First-principles data

Within r2SCANh, InGaAl2AsPSb2 (P1) is found to have an energy of mixing from InGaAl2P2Sb2 and InGaAl2As2Sb2 in the P2 structure of 0.928 meV/atom.